Computed values

Mg substituting for Ni at the (011) twin boundary in MnP-type NiSi, 1.51 solute atoms per nm² by DFT-r2SCAN (remark: not checked against measurements) -> segregation energy relative to the equivalent site in bulk NiSi (negative if bound), most stable site -0.84 eV